Relaxed structures from a DFT study of the reaction O-H* + SiI4 → O-SiI3* + HI (first ligand exchange) on amorphous SiO2 with 4.1 OH per nm²

They can include metastable forms, forms that only their symmetry keeps from distorting, and reference structures, such as a clean host or a free molecule. Many lattices were held, and may come from another functional. Learned potentials proposed many of the starting structures, and made any amorphous part.

A slab (12 H, 4 I, 60 O and 30 Si atoms), relaxed in r2SCAN+rVV10 with the first 34 atoms held:
106
Lattice="12.0481 0 0 -0.1842 12.0409 0 0 0 27.5" pbc="T T F"
H 6.495 8.504 6
H 1.397 2.37 6.221
H 5.891 4.253 6.189
H 11.44 11.547 6.235
O 0.269 11.591 6.618
O 0.771 2.226 6.933
O 8.161 3.645 7.092
H 10.633 4.226 7.212
Si 6.606 3.958 7.436
Si 6.571 8.685 7.449
Si 0.771 0.764 7.654
O 7.192 10.182 7.743
H 2.94 4.14 7.884
Si 9.444 3.98 8.027
O 5.941 2.668 8.148
O 7.549 7.546 8.092
O 5.076 8.57 8.086
O 2.237 0.405 8.21
O 6.488 5.182 8.481
O 9.145 0.083 8.704
O 11.695 0.874 8.784
O 9.067 5.368 8.81
O 3.884 10.753 8.875
O 9.703 2.679 8.951
Si 7.654 6.183 8.968
Si 7.948 10.878 9
Si 3.326 0.06 9.347
Si 10.2 1.178 9.301
Si 4.285 9.267 9.312
O 8.806 9.659 9.647
O 2.968 8.441 9.835
O 6.863 11.426 10.101
O 5.329 9.28 10.562
O 2.308 11.819 10.685
Si 3.016 4.296 9.329
O 3.016 5.893 9.45
O 4.472 1.164 9.66
Si 5.366 2.516 9.669
O 4.384 3.748 9.99
O 1.807 3.6 10.159
O 7.324 6.42 10.538
Si 2.856 7.017 10.567
O 6.535 2.626 10.802
O 10.347 1.09 10.903
Si 9.2 9.476 11.215
O 1.411 6.778 11.271
O 10.687 10.001 11.494
O 11.731 3.269 11.552
O 4.14 7.023 11.572
Si 1.299 3.308 11.672
O 9.005 7.962 11.716
Si 7.107 11.491 11.704
O 9.046 3.177 11.783
Si 10.454 2.353 11.922
Si 4.961 8.4 11.91
O 7.956 0.864 12.045
Si 7.607 2.439 12.008
Si 7.659 7.085 11.967
Si 2.017 0.281 12.145
O 8.182 10.364 12.105
O 1.958 1.916 12.219
O 0.341 11.784 12.38
O 6.409 8 12.491
O 1.687 4.57 12.655
Si 1.179 6.123 12.74
O 5.859 11.31 12.717
O 3.961 9.251 12.845
Si 11.424 10.579 12.812
O 7.942 6.053 13.173
O 11.711 6.143 13.342
O 2.779 11.625 13.267
O 10.733 1.82 13.413
O 0.22 9.313 13.364
O 7.112 2.78 13.511
O 1.963 7.175 13.712
O 10.356 11.23 13.866
Si 3.374 10.273 13.956
Si 1.17 8.458 14.366
Si 5.952 11.278 14.369
Si 10.292 0.692 14.489
H 8.023 10.418 14.465
Si 8.235 6.458 14.733
O 8.738 0.987 14.808
Si 11.198 6.607 14.833
O 9.703 7.178 14.766
O 6.213 0.735 14.926
Si 7.359 1.871 14.862
O 2.282 9.5 14.88
O 7.148 10.276 14.851
O 4.583 10.661 14.937
H 7.027 8.337 15.114
O 7.112 7.406 15.372
O 0.153 7.754 15.423
O 8.337 5.105 15.635
O 11.211 0.782 15.81
O 11.129 5.311 15.83
H 11.88 4.712 15.876
H 9.24 4.916 15.939
H 7.502 3.712 16.072
O 7.251 2.771 16.176
H 10.873 1.252 16.582
I 7.928 11.525 18.098
I 10.071 2.95 18.569
Si 8.382 1.425 19.532
I 6.292 2.628 19.774
I 9.197 0.721 21.717

A slab (12 H, 4 I, 60 O and 30 Si atoms), relaxed in r2SCAN+rVV10 with the first 34 atoms held:
106
Lattice="12.0481 0 0 -0.1842 12.0409 0 0 0 27.5" pbc="T T F"
H 6.495 8.504 6
H 1.397 2.37 6.221
H 5.891 4.253 6.189
H 11.44 11.547 6.235
O 0.269 11.591 6.618
O 0.771 2.226 6.933
O 8.161 3.645 7.092
H 10.633 4.226 7.212
Si 6.606 3.958 7.436
Si 6.571 8.685 7.449
Si 0.771 0.764 7.654
O 7.192 10.182 7.743
H 2.94 4.14 7.884
Si 9.444 3.98 8.027
O 5.941 2.668 8.148
O 7.549 7.546 8.092
O 5.076 8.57 8.086
O 2.237 0.405 8.21
O 6.488 5.182 8.481
O 9.145 0.083 8.704
O 11.695 0.874 8.784
O 9.067 5.368 8.81
O 3.884 10.753 8.875
O 9.703 2.679 8.951
Si 7.654 6.183 8.968
Si 7.948 10.878 9
Si 3.326 0.06 9.347
Si 10.2 1.178 9.301
Si 4.285 9.267 9.312
O 8.806 9.659 9.647
O 2.968 8.441 9.835
O 6.863 11.426 10.101
O 5.329 9.28 10.562
O 2.308 11.819 10.685
Si 3.018 4.299 9.325
O 3.037 5.896 9.428
O 4.473 1.161 9.656
Si 5.36 2.514 9.665
O 4.383 3.746 9.991
O 1.806 3.606 10.15
O 7.328 6.431 10.534
Si 2.862 7.011 10.554
O 6.525 2.611 10.804
O 10.32 1.087 10.906
O 1.411 6.764 11.233
Si 9.206 9.481 11.215
O 11.726 3.259 11.525
O 10.677 10.039 11.505
O 4.146 7.012 11.559
Si 1.294 3.314 11.664
O 9.012 7.971 11.723
Si 7.095 11.474 11.701
O 9.025 3.174 11.755
Si 10.442 2.365 11.91
Si 4.96 8.39 11.906
Si 7.598 2.436 12.004
Si 7.667 7.086 11.967
Si 2.01 0.287 12.144
O 7.908 0.852 12.11
O 8.184 10.365 12.106
O 1.964 1.925 12.212
O 0.322 11.824 12.386
O 6.408 7.989 12.496
O 1.675 4.578 12.64
Si 1.152 6.131 12.709
O 5.835 11.226 12.68
O 3.943 9.23 12.836
Si 11.395 10.629 12.832
O 7.97 6.029 13.142
O 11.673 6.18 13.259
O 2.765 11.611 13.262
O 10.688 1.862 13.41
O 0.18 9.367 13.394
O 7.116 2.803 13.516
O 1.923 7.201 13.672
Si 3.348 10.25 13.948
O 10.313 11.295 13.876
Si 5.95 11.176 14.325
Si 1.125 8.463 14.361
H 7.998 10.279 14.362
Si 10.305 0.757 14.522
Si 8.259 6.321 14.73
O 6.254 0.652 14.826
Si 7.328 1.839 14.818
Si 11.263 6.5 14.822
O 7.15 10.198 14.819
O 9.732 6.985 14.864
O 2.257 9.489 14.876
O 4.571 10.623 14.925
O 8.78 1.145 14.964
H 7.047 8.195 15.177
O 7.135 7.256 15.397
O 0.117 7.745 15.405
I 3.648 3.167 15.534
O 8.362 4.916 15.534
O 11.581 5.126 15.608
H 7.573 4.376 15.685
O 11.285 0.803 15.796
O 6.926 2.756 16.115
H 11.166 1.522 16.431
H 11.54 5.076 16.568
Si 5.556 2.864 17.021
H 9.294 4.155 16.965
I 10.023 3.355 18.206
I 5.332 0.863 18.371
I 5.828 4.835 18.409

A slab (12 H, 4 I, 60 O and 30 Si atoms), relaxed in r2SCAN+rVV10 with the first 34 atoms held:
106
Lattice="12.0481 0 0 -0.1842 12.0409 0 0 0 27.5" pbc="T T F"
H 6.495 8.504 6
H 1.397 2.37 6.221
H 5.891 4.253 6.189
H 11.44 11.547 6.235
O 0.269 11.591 6.618
O 0.771 2.226 6.933
O 8.161 3.645 7.092
H 10.633 4.226 7.212
Si 6.606 3.958 7.436
Si 6.571 8.685 7.449
Si 0.771 0.764 7.654
O 7.192 10.182 7.743
H 2.94 4.14 7.884
Si 9.444 3.98 8.027
O 5.941 2.668 8.148
O 7.549 7.546 8.092
O 5.076 8.57 8.086
O 2.237 0.405 8.21
O 6.488 5.182 8.481
O 9.145 0.083 8.704
O 11.695 0.874 8.784
O 9.067 5.368 8.81
O 3.884 10.753 8.875
O 9.703 2.679 8.951
Si 7.654 6.183 8.968
Si 7.948 10.878 9
Si 3.326 0.06 9.347
Si 10.2 1.178 9.301
Si 4.285 9.267 9.312
O 8.806 9.659 9.647
O 2.968 8.441 9.835
O 6.863 11.426 10.101
O 5.329 9.28 10.562
O 2.308 11.819 10.685
Si 3.018 4.296 9.329
O 3.008 5.892 9.46
O 4.471 1.165 9.662
Si 5.364 2.517 9.669
O 4.39 3.753 9.99
O 1.815 3.578 10.148
O 7.313 6.418 10.534
Si 2.847 7.02 10.575
O 6.529 2.619 10.812
O 10.346 1.093 10.903
Si 9.196 9.468 11.216
O 1.404 6.788 11.278
O 11.734 3.28 11.537
O 10.681 9.989 11.507
O 4.134 7.028 11.578
Si 1.303 3.314 11.666
O 8.996 7.955 11.71
Si 7.108 11.489 11.703
O 9.047 3.185 11.756
Si 10.459 2.37 11.905
Si 4.96 8.4 11.911
Si 7.62 2.439 11.999
Si 7.651 7.077 11.965
Si 2.001 0.276 12.139
O 7.96 0.861 12.059
O 8.176 10.359 12.105
O 1.943 1.911 12.218
O 0.325 11.782 12.378
O 6.406 7.997 12.493
O 1.705 4.575 12.632
O 5.859 11.325 12.72
Si 1.179 6.123 12.751
Si 11.422 10.567 12.822
O 3.973 9.262 12.854
O 7.933 6.033 13.158
O 11.72 6.146 13.347
O 2.757 11.622 13.271
O 10.723 1.841 13.399
O 0.229 9.319 13.381
O 7.16 2.78 13.522
O 1.976 7.179 13.71
O 10.345 11.226 13.873
Si 3.362 10.273 13.962
Si 1.169 8.443 14.382
Si 5.951 11.268 14.368
Si 10.338 0.7 14.474
H 8.016 10.391 14.458
Si 8.266 6.436 14.716
O 9.714 7.183 14.719
Si 7.403 1.844 14.841
O 6.247 0.728 14.939
O 8.792 1.004 14.861
Si 11.203 6.572 14.86
O 2.286 9.492 14.892
O 7.141 10.268 14.851
O 4.569 10.69 14.94
H 7.081 8.337 15.13
O 7.132 7.393 15.351
O 0.159 7.738 15.432
I 2.566 2.36 15.621
O 8.486 5.117 15.615
O 11.311 0.772 15.758
H 7.835 4.416 15.815
O 11.234 5.295 15.848
H 10.338 4.951 16.015
H 11.544 1.63 16.124
O 7.299 2.837 16.12
I 4.662 5.673 16.365
H 6.702 2.613 16.85
Si 3.395 3.854 17.355
I 1.564 4.696 18.708
I 4.905 2.538 18.806

A slab (12 H, 4 I, 60 O and 30 Si atoms), relaxed in r2SCAN+rVV10 with the first 34 atoms held:
106
Lattice="12.0481 0 0 -0.1842 12.0409 0 0 0 27.5" pbc="T T F"
H 6.495 8.504 6
H 1.397 2.37 6.221
H 5.891 4.253 6.189
H 11.44 11.547 6.235
O 0.269 11.591 6.618
O 0.771 2.226 6.933
O 8.161 3.645 7.092
H 10.633 4.226 7.212
Si 6.606 3.958 7.436
Si 6.571 8.685 7.449
Si 0.771 0.764 7.654
O 7.192 10.182 7.743
H 2.94 4.14 7.884
Si 9.444 3.98 8.027
O 5.941 2.668 8.148
O 7.549 7.546 8.092
O 5.076 8.57 8.086
O 2.237 0.405 8.21
O 6.488 5.182 8.481
O 9.145 0.083 8.704
O 11.695 0.874 8.784
O 9.067 5.368 8.81
O 3.884 10.753 8.875
O 9.703 2.679 8.951
Si 7.654 6.183 8.968
Si 7.948 10.878 9
Si 3.326 0.06 9.347
Si 10.2 1.178 9.301
Si 4.285 9.267 9.312
O 8.806 9.659 9.647
O 2.968 8.441 9.835
O 6.863 11.426 10.101
O 5.329 9.28 10.562
O 2.308 11.819 10.685
Si 3.014 4.292 9.327
O 3.008 5.889 9.458
O 4.473 1.163 9.66
Si 5.367 2.515 9.67
O 4.381 3.745 9.992
O 1.798 3.586 10.142
O 7.319 6.418 10.536
Si 2.851 7.019 10.569
O 6.531 2.623 10.808
O 10.349 1.092 10.903
Si 9.199 9.471 11.214
O 1.403 6.792 11.271
O 10.689 9.988 11.494
O 11.726 3.272 11.559
O 4.133 7.025 11.576
Si 1.294 3.305 11.657
O 9.002 7.958 11.714
Si 7.108 11.489 11.705
O 9.043 3.177 11.784
Si 10.45 2.353 11.926
Si 4.96 8.399 11.909
O 7.963 0.86 12.045
Si 7.607 2.434 12.014
Si 7.655 7.082 11.966
Si 2.012 0.28 12.144
O 8.182 10.36 12.104
O 1.955 1.916 12.211
O 0.336 11.783 12.375
O 6.406 7.997 12.49
O 1.702 4.575 12.625
Si 1.178 6.125 12.736
O 5.863 11.318 12.723
O 3.96 9.255 12.842
Si 11.427 10.571 12.809
O 7.939 6.048 13.169
O 11.718 6.133 13.347
O 2.77 11.625 13.272
O 10.725 1.815 13.415
O 0.234 9.314 13.363
O 7.118 2.767 13.52
O 1.97 7.17 13.709
O 10.353 11.216 13.861
Si 3.374 10.275 13.955
Si 1.177 8.451 14.366
Si 5.96 11.276 14.376
Si 10.298 0.677 14.486
H 8.025 10.405 14.475
Si 8.242 6.46 14.727
O 9.71 7.18 14.748
O 8.751 0.976 14.831
Si 11.201 6.598 14.84
O 6.226 0.729 14.947
Si 7.373 1.865 14.877
O 2.291 9.492 14.886
O 7.147 10.267 14.854
O 4.583 10.664 14.935
H 7.04 8.343 15.138
O 7.116 7.402 15.366
O 0.16 7.749 15.423
I 2.265 3.362 15.582
O 8.353 5.108 15.629
O 11.238 0.719 15.795
O 11.114 5.313 15.841
H 9.263 4.93 15.925
H 11.896 4.762 15.981
H 7.521 3.717 16.063
O 7.277 2.776 16.184
H 11.079 1.367 16.49
I 2.344 11.987 17.584
Si 2.172 2.328 17.802
I 11.98 2.78 18.724
I 3.842 3.337 19.241

A slab (12 H, 4 I, 60 O and 30 Si atoms), relaxed in r2SCAN+rVV10 with the first 34 atoms held:
106
Lattice="12.0481 0 0 -0.1842 12.0409 0 0 0 27.5" pbc="T T F"
H 6.495 8.504 6
H 1.397 2.37 6.221
H 5.891 4.253 6.189
H 11.44 11.547 6.235
O 0.269 11.591 6.618
O 0.771 2.226 6.933
O 8.161 3.645 7.092
H 10.633 4.226 7.212
Si 6.606 3.958 7.436
Si 6.571 8.685 7.449
Si 0.771 0.764 7.654
O 7.192 10.182 7.743
H 2.94 4.14 7.884
Si 9.444 3.98 8.027
O 5.941 2.668 8.148
O 7.549 7.546 8.092
O 5.076 8.57 8.086
O 2.237 0.405 8.21
O 6.488 5.182 8.481
O 9.145 0.083 8.704
O 11.695 0.874 8.784
O 9.067 5.368 8.81
O 3.884 10.753 8.875
O 9.703 2.679 8.951
Si 7.654 6.183 8.968
Si 7.948 10.878 9
Si 3.326 0.06 9.347
Si 10.2 1.178 9.301
Si 4.285 9.267 9.312
O 8.806 9.659 9.647
O 2.968 8.441 9.835
O 6.863 11.426 10.101
O 5.329 9.28 10.562
O 2.308 11.819 10.685
Si 3.011 4.292 9.326
O 3.001 5.888 9.458
O 4.472 1.164 9.661
Si 5.364 2.517 9.668
O 4.378 3.746 9.99
O 1.796 3.58 10.137
O 7.323 6.419 10.537
Si 2.85 7.019 10.569
O 6.531 2.632 10.802
O 10.351 1.093 10.903
Si 9.196 9.478 11.218
O 1.401 6.791 11.271
O 10.681 10.003 11.511
O 11.726 3.274 11.558
O 4.134 7.023 11.573
Si 1.294 3.302 11.653
O 9.004 7.963 11.714
Si 7.106 11.492 11.706
O 9.043 3.181 11.78
Si 10.448 2.355 11.924
Si 4.962 8.397 11.908
O 7.959 0.867 12.03
Si 7.606 2.44 12.006
Si 7.66 7.083 11.967
Si 2.014 0.278 12.143
O 8.179 10.366 12.106
O 1.954 1.914 12.209
O 0.34 11.781 12.386
O 6.407 7.995 12.491
O 1.71 4.571 12.618
Si 1.183 6.118 12.735
O 5.863 11.324 12.729
O 3.963 9.252 12.842
Si 11.427 10.573 12.825
O 7.951 6.051 13.17
O 2.771 11.623 13.272
O 10.723 1.816 13.412
O 11.727 6.119 13.355
O 0.229 9.307 13.369
O 7.11 2.772 13.51
O 1.976 7.165 13.706
O 10.389 11.224 13.914
Si 3.376 10.272 13.953
Si 1.179 8.44 14.364
Si 5.953 11.287 14.383
Si 10.289 0.702 14.502
H 8.038 10.482 14.585
Si 8.255 6.456 14.73
O 8.724 0.956 14.786
Si 11.212 6.582 14.85
O 9.725 7.174 14.756
O 6.203 0.743 14.947
Si 7.363 1.867 14.865
O 2.29 9.486 14.881
O 7.139 10.284 14.875
O 4.58 10.663 14.937
H 7.053 8.339 15.135
O 7.131 7.401 15.369
O 0.171 7.737 15.427
I 2.258 3.293 15.549
O 8.366 5.102 15.627
O 11.088 0.929 15.881
H 9.278 4.92 15.922
O 11.118 5.3 15.851
H 11.868 4.7 15.959
H 11.87 0.412 16.107
H 7.538 3.715 16.057
O 7.277 2.777 16.171
I 1.912 11.847 17.426
Si 2.364 2.223 17.756
I 4.528 2.641 18.748
I 0.547 3.086 19.119

A slab (12 H, 4 I, 60 O and 30 Si atoms), relaxed in r2SCAN+rVV10 with the first 34 atoms held:
106
Lattice="12.0481 0 0 -0.1842 12.0409 0 0 0 27.5" pbc="T T F"
H 6.495 8.504 6
H 1.397 2.37 6.221
H 5.891 4.253 6.189
H 11.44 11.547 6.236
O 0.269 11.59 6.618
O 0.771 2.226 6.933
O 8.161 3.645 7.092
H 10.634 4.226 7.212
Si 6.606 3.958 7.436
Si 6.571 8.685 7.449
Si 0.771 0.764 7.654
O 7.192 10.182 7.744
H 2.94 4.14 7.884
Si 9.444 3.98 8.027
O 5.941 2.668 8.148
O 7.549 7.546 8.092
O 5.076 8.57 8.086
O 2.237 0.405 8.21
O 6.488 5.182 8.481
O 9.145 0.083 8.704
O 11.695 0.874 8.784
O 9.067 5.368 8.81
O 3.884 10.753 8.875
O 9.703 2.679 8.951
Si 7.654 6.183 8.968
Si 7.948 10.878 9
Si 3.326 0.06 9.346
Si 10.2 1.178 9.301
Si 4.285 9.267 9.312
O 8.806 9.659 9.647
O 2.968 8.441 9.835
O 6.863 11.426 10.101
O 5.329 9.28 10.562
O 2.308 11.819 10.685
Si 3.013 4.295 9.331
O 3.002 5.891 9.469
O 4.473 1.165 9.662
Si 5.366 2.518 9.671
O 4.384 3.751 9.991
O 1.805 3.587 10.151
O 7.32 6.417 10.538
Si 2.847 7.024 10.579
O 6.532 2.636 10.811
O 10.362 1.09 10.901
Si 9.197 9.47 11.213
O 1.406 6.804 11.293
O 10.692 9.985 11.472
O 11.737 3.272 11.564
O 4.132 7.033 11.585
Si 1.305 3.314 11.671
O 9.001 7.957 11.716
Si 7.114 11.493 11.704
O 9.06 3.183 11.764
Si 10.462 2.354 11.918
Si 4.958 8.408 11.915
O 7.986 0.863 12.002
Si 7.629 2.433 11.994
Si 7.651 7.085 11.968
Si 2.014 0.291 12.139
O 8.184 10.361 12.106
O 1.966 1.924 12.22
O 0.329 11.805 12.351
O 6.406 8.006 12.491
O 1.692 4.581 12.638
O 5.874 11.352 12.735
Si 1.177 6.126 12.756
Si 11.457 10.561 12.77
O 3.97 9.269 12.854
O 7.911 6.055 13.182
O 0.304 9.318 13.283
O 2.758 11.631 13.271
O 10.723 1.807 13.411
O 11.712 6.15 13.357
O 7.175 2.744 13.516
O 1.97 7.165 13.738
O 10.399 11.171 13.862
Si 3.37 10.29 13.961
Si 10.305 0.643 14.443
Si 1.186 8.467 14.352
Si 5.949 11.307 14.39
H 8.009 10.45 14.531
O 8.734 0.826 14.747
I 4.695 4.83 14.678
Si 8.221 6.499 14.735
O 9.684 7.229 14.714
Si 11.176 6.65 14.831
Si 7.435 1.828 14.859
O 2.287 9.51 14.892
O 7.121 10.279 14.871
O 4.568 10.704 14.942
O 6.226 0.759 14.972
H 7.038 8.401 15.129
O 7.11 7.461 15.368
O 0.108 7.836 15.388
O 8.348 5.166 15.661
O 11.219 0.884 15.76
O 11.078 5.402 15.87
H 7.656 3.697 16.03
H 11.831 4.809 16.015
H 9.264 5.013 15.96
O 7.514 2.735 16.165
I 1.586 2.883 16.15
H 11.111 0.302 16.515
Si 3.453 4.389 16.714
I 2.558 6.472 17.614
I 4.825 3.311 18.397

A slab (12 H, 4 I, 60 O and 30 Si atoms), relaxed in r2SCAN+rVV10 with the first 34 atoms held:
106
Lattice="12.0481 0 0 -0.1842 12.0409 0 0 0 27.5" pbc="T T F"
H 6.495 8.504 6
H 1.397 2.37 6.221
H 5.891 4.253 6.189
H 11.44 11.547 6.235
O 0.269 11.591 6.618
O 0.771 2.226 6.933
O 8.161 3.645 7.092
H 10.633 4.226 7.212
Si 6.606 3.958 7.436
Si 6.571 8.685 7.449
Si 0.771 0.764 7.654
O 7.192 10.182 7.743
H 2.94 4.14 7.884
Si 9.444 3.98 8.027
O 5.941 2.668 8.148
O 7.549 7.546 8.092
O 5.076 8.57 8.086
O 2.237 0.405 8.21
O 6.488 5.182 8.481
O 9.145 0.083 8.704
O 11.695 0.874 8.784
O 9.067 5.368 8.81
O 3.884 10.753 8.875
O 9.703 2.679 8.951
Si 7.654 6.183 8.968
Si 7.948 10.878 9
Si 3.326 0.06 9.347
Si 10.2 1.178 9.301
Si 4.285 9.267 9.312
O 8.806 9.659 9.647
O 2.968 8.441 9.835
O 6.863 11.426 10.101
O 5.329 9.28 10.562
O 2.308 11.819 10.685
Si 3.013 4.295 9.331
O 2.999 5.891 9.471
O 4.472 1.166 9.662
Si 5.366 2.518 9.671
O 4.385 3.752 9.99
O 1.806 3.586 10.152
O 7.319 6.416 10.538
Si 2.845 7.024 10.58
O 6.532 2.635 10.811
O 10.363 1.091 10.901
Si 9.197 9.469 11.214
O 1.405 6.804 11.295
O 10.691 9.984 11.474
O 11.737 3.273 11.563
O 4.132 7.034 11.585
Si 1.305 3.313 11.672
O 9 7.956 11.715
Si 7.115 11.493 11.704
O 9.06 3.184 11.765
Si 10.463 2.355 11.917
Si 4.958 8.408 11.914
O 7.989 0.863 12
Si 7.629 2.433 11.994
Si 7.65 7.084 11.968
Si 2.014 0.291 12.139
O 8.183 10.361 12.107
O 1.964 1.923 12.221
O 0.33 11.803 12.351
O 6.405 8.006 12.49
O 1.692 4.581 12.638
O 5.875 11.356 12.736
Si 1.177 6.126 12.759
Si 11.458 10.56 12.772
O 3.971 9.271 12.854
O 7.911 6.056 13.183
O 0.303 9.316 13.284
O 2.759 11.632 13.271
O 10.725 1.807 13.41
O 11.713 6.149 13.362
O 7.175 2.741 13.516
O 1.971 7.164 13.741
O 10.4 11.172 13.863
Si 3.371 10.291 13.961
Si 10.307 0.644 14.443
Si 1.187 8.467 14.354
Si 5.95 11.308 14.391
H 8.006 10.44 14.516
O 8.737 0.827 14.747
I 4.699 4.82 14.664
Si 8.222 6.502 14.735
O 9.685 7.233 14.714
Si 11.176 6.653 14.834
Si 7.437 1.828 14.86
O 2.288 9.512 14.892
O 7.122 10.278 14.868
O 4.568 10.706 14.943
O 6.23 0.759 14.977
H 7.037 8.403 15.129
O 7.11 7.463 15.367
O 0.111 7.836 15.391
O 8.349 5.169 15.662
O 11.222 0.888 15.76
O 11.075 5.408 15.877
H 7.661 3.699 16.028
H 11.827 4.814 16.025
H 9.265 5.018 15.962
O 7.519 2.737 16.164
I 1.581 2.912 16.173
H 11.096 0.322 16.525
Si 3.467 4.407 16.711
I 2.602 6.505 17.603
I 4.844 3.326 18.387

A slab (11 H, 3 I, 60 O and 30 Si atoms), relaxed in r2SCAN+rVV10 with the first 34 atoms held:
104
Lattice="12.0481 0 0 -0.1842 12.0409 0 0 0 27.5" pbc="T T F"
H 6.495 8.504 6
H 1.397 2.37 6.221
H 5.891 4.253 6.189
H 11.44 11.547 6.235
O 0.269 11.591 6.618
O 0.771 2.226 6.933
O 8.161 3.645 7.092
H 10.633 4.226 7.212
Si 6.606 3.958 7.436
Si 6.571 8.685 7.449
Si 0.771 0.764 7.654
O 7.192 10.182 7.743
H 2.94 4.14 7.884
Si 9.444 3.98 8.027
O 5.941 2.668 8.148
O 7.549 7.546 8.092
O 5.076 8.57 8.086
O 2.237 0.405 8.21
O 6.488 5.182 8.481
O 9.145 0.083 8.704
O 11.695 0.874 8.784
O 9.067 5.368 8.81
O 3.884 10.753 8.875
O 9.703 2.679 8.951
Si 7.654 6.183 8.968
Si 7.948 10.878 9
Si 3.326 0.06 9.347
Si 10.2 1.178 9.301
Si 4.285 9.267 9.312
O 8.806 9.659 9.647
O 2.968 8.441 9.835
O 6.863 11.426 10.101
O 5.329 9.28 10.562
O 2.308 11.819 10.685
Si 3.017 4.295 9.33
O 3.006 5.891 9.465
O 4.472 1.164 9.661
Si 5.368 2.515 9.671
O 4.387 3.748 9.991
O 1.807 3.589 10.152
O 7.319 6.418 10.536
Si 2.85 7.022 10.576
O 6.532 2.616 10.813
O 10.356 1.095 10.903
Si 9.2 9.467 11.212
O 1.405 6.797 11.285
O 10.692 9.986 11.48
O 11.733 3.284 11.557
O 4.134 7.03 11.581
Si 1.302 3.314 11.669
O 9.004 7.954 11.712
Si 7.112 11.488 11.705
O 9.046 3.18 11.776
Si 10.457 2.365 11.913
Si 4.962 8.403 11.912
O 7.976 0.857 12.043
Si 7.614 2.43 12.013
Si 7.655 7.08 11.966
Si 2.015 0.284 12.142
O 8.185 10.357 12.103
O 1.954 1.918 12.215
O 0.336 11.788 12.377
O 6.41 8.001 12.489
O 1.703 4.58 12.639
O 5.868 11.322 12.724
Si 1.18 6.127 12.751
O 3.968 9.262 12.848
Si 11.433 10.565 12.793
O 7.936 6.046 13.169
O 0.242 9.314 13.348
O 2.769 11.63 13.272
O 10.732 1.821 13.404
O 11.717 6.142 13.358
O 7.142 2.759 13.525
O 1.971 7.173 13.725
O 10.347 11.206 13.843
Si 3.376 10.283 13.959
Si 10.296 0.671 14.444
Si 1.178 8.46 14.369
H 8.015 10.368 14.442
Si 5.964 11.274 14.378
Si 8.237 6.464 14.728
O 9.696 7.207 14.734
O 8.773 0.965 14.844
Si 11.188 6.625 14.842
O 7.145 10.253 14.848
Si 7.393 1.863 14.886
O 2.287 9.506 14.884
O 4.581 10.681 14.94
O 6.252 0.723 14.952
H 7.029 8.34 15.144
O 7.102 7.397 15.363
O 0.147 7.778 15.421
O 8.363 5.114 15.628
O 11.252 0.761 15.744
I 1.701 2.952 15.925
H 9.273 4.953 15.941
O 11.085 5.361 15.861
H 11.842 4.768 15.991
H 7.55 3.715 16.072
O 7.294 2.776 16.187
Si 0.081 1.394 16.928
I 1.103 11.643 18.016
I 10.669 2.593 18.449

A slab (11 H, 3 I, 60 O and 30 Si atoms), relaxed in r2SCAN+rVV10 with the first 34 atoms held:
104
Lattice="12.0481 0 0 -0.1842 12.0409 0 0 0 27.5" pbc="T T F"
H 6.495 8.504 6
H 1.397 2.37 6.221
H 5.891 4.253 6.189
H 11.44 11.547 6.235
O 0.269 11.591 6.618
O 0.771 2.226 6.933
O 8.161 3.645 7.092
H 10.633 4.226 7.212
Si 6.606 3.958 7.436
Si 6.571 8.685 7.449
Si 0.771 0.764 7.654
O 7.192 10.182 7.743
H 2.94 4.14 7.884
Si 9.444 3.98 8.027
O 5.941 2.668 8.148
O 7.549 7.546 8.092
O 5.076 8.57 8.086
O 2.237 0.405 8.21
O 6.488 5.182 8.481
O 9.145 0.083 8.704
O 11.695 0.874 8.784
O 9.067 5.368 8.81
O 3.884 10.753 8.875
O 9.703 2.679 8.951
Si 7.654 6.183 8.968
Si 7.948 10.878 9
Si 3.326 0.06 9.347
Si 10.2 1.178 9.301
Si 4.285 9.267 9.312
O 8.806 9.659 9.647
O 2.968 8.441 9.835
O 6.863 11.426 10.101
O 5.329 9.28 10.562
O 2.308 11.819 10.685
Si 3.02 4.284 9.323
O 3.034 5.882 9.445
O 4.475 1.16 9.66
Si 5.366 2.512 9.666
O 4.384 3.741 9.995
O 1.805 3.563 10.121
O 7.331 6.42 10.541
Si 2.861 7.013 10.551
O 6.538 2.628 10.793
O 10.351 1.093 10.903
O 1.402 6.784 11.221
Si 9.177 9.492 11.221
O 10.653 10.041 11.495
Si 1.319 3.288 11.646
O 11.75 3.258 11.558
O 4.13 7.025 11.575
O 9.055 3.194 11.735
O 9.019 7.971 11.704
Si 7.087 11.503 11.713
Si 10.455 2.364 11.913
Si 4.969 8.391 11.913
O 7.966 0.871 12.036
Si 7.627 2.448 11.981
Si 7.689 7.082 11.967
Si 1.99 0.27 12.135
O 8.128 10.346 12.107
O 1.977 1.904 12.209
O 0.298 11.818 12.352
O 6.406 7.95 12.51
O 1.749 4.565 12.582
Si 1.17 6.088 12.666
O 5.827 11.391 12.731
Si 11.398 10.607 12.809
O 4 9.236 12.889
O 8.038 6.048 13.158
O 11.685 6.047 13.215
O 0.202 9.344 13.349
O 2.704 11.569 13.264
O 10.671 1.858 13.423
O 7.156 2.816 13.488
O 1.894 7.144 13.682
O 10.351 11.25 13.88
Si 3.323 10.24 13.97
Si 1.082 8.414 14.342
Si 5.869 11.397 14.389
Si 10.279 0.707 14.491
Si 8.373 6.466 14.706
O 8.703 0.93 14.813
Si 7.396 1.924 14.848
Si 11.421 6.223 14.825
H 7.614 8.689 14.815
O 6.164 0.867 14.938
O 8.339 8.052 14.926
O 2.241 9.418 14.875
O 7.062 10.429 14.927
O 4.5 10.754 14.939
H 7.953 10.8 14.899
O 9.867 6.006 15.123
O -0.011 7.668 15.309
O 0.199 5.037 15.569
O 7.392 5.601 15.694
H 6.453 5.81 15.671
O 11.196 0.777 15.811
I 2.666 2.804 15.8
H 7.47 3.851 15.999
O 7.469 2.883 16.124
H 11.138 1.526 16.416
Si 1.148 4.452 16.731
I 2.423 6.256 17.759
I 11.713 3.41 18.376
